Formula	Space group	Case	Functional	Result
In5Te6	R-3m	start: r²SCAN	G0W0@r²SCAN	Fermi-level renormalisation factor Z from single-shot GW on r²SCAN 0.738; Fermi-level band narrowing in r2SCAN-based single-shot GW -2 %; occupied band width W_occ (G0W0 starting from r²SCAN) 7.10 eV
Y4As3	R-3m	-	r2SCAN	r2SCAN resistivity of a square wire of width 8 nm at 300 K, including any spin-orbit correction 70.4 μΩ-cm; electron Drude lifetime τ_D at T = 300 K from r2SCAN, with spin–orbit correction if any 19.6 fs; electrical resistivity due to phonon scattering at 77 K in the Ziman approximation, using r2SCAN with any correction for spin-orbit interaction 8.81 μΩ-cm; plasma energy ħω_p (r2SCAN) 2.25 eV; d ln ρ_e-ph/dT at T = 300 K (r2SCAN, SOC-corrected where applicable) 0.354 % per K; r2SCAN electrical resistivity anisotropy ratio (max/min, including any SOC correction) 5.91